Calculated properties

rev-vdW-DF2 predicts that the band of the Si-C stretch of CH3 bonded to Si (mixed with the wag of SiH2 bonded to C and Ge; one mode per cell) at the reacting site after the step SiH3CH3(g) → SiH2CH3* + H* (at neighbouring atoms of two dimers in one row (bare Ge and bare Ge)) on bare Si(001)-2×1 (A_cell = 2.4 nm²) (remark: the product may have lower forms) has a harmonic frequency of 683 1/cm.
rev-vdW-DF2 predicts that the band of the bend of OH bonded to Ru and Si (one mode per cell) at the reacting site after the step O-H* + RuCp2 → O-Ru(C5H5)* + CpH on OH-terminated α-cristobalite SiO2(101) with 4.9 single Si-OH groups per nm² (A_cell = 1.6 nm²) (remark: such values missed their lab check in r2SCAN+rVV10; the product may have lower forms) has a harmonic frequency of 956 1/cm.